Calculated properties

ZrHfTi2O8 (space group C222) was studied in LDA+U (remark: doubtful: it includes the strain energy of another functional's geometry), where its mixing enthalpy with respect to C222 ZrTi3O8 and C222 ZrHf3O8 equals 8.127 meV atom⁻¹.